Calculated properties

| Crystal | Space group | Theory | Result |
|---|---|---|---|
| CaHgPH | R-3m | r2SCAN meta-GGA | elastic stiffness constant C33 86.30 GPa; elastic stiffness constant C44 36.42 GPa; Poisson's ratio (Voigt–Reuss–Hill average) 0.234; isotropic aggregate V_P 4.213 km/s; polycrystalline shear wave velocity 2.481 km/s; Debye characteristic temperature from elastic data 307.6 K |
| B13C2 | R-3m | DFT (PBEsol) | elastic stiffness constant C33 452.2 GPa; elastic stiffness constant C44 104.0 GPa; Poisson's ratio (Voigt–Reuss–Hill average) 0.227; isotropic aggregate V_P 13.23 km/s; polycrystalline shear wave velocity 7.865 km/s; Debye characteristic temperature from elastic data 1332 K |
| TiW3S7Te | P3m1 | rVV10 | elastic stiffness constant C33 57.06 GPa; elastic stiffness constant C44 10.56 GPa; Poisson's ratio (Voigt–Reuss–Hill average) 0.260 |
| Cs2CuBrCl6 | I4/mmm | DFT (PBEsol) | elastic stiffness constant C33 34.46 GPa; elastic stiffness constant C44 4.72 GPa; Poisson's ratio (Voigt–Reuss–Hill average) 0.304; isotropic aggregate V_P 2.686 km/s; polycrystalline shear wave velocity 1.426 km/s; Debye characteristic temperature from elastic data 154.3 K |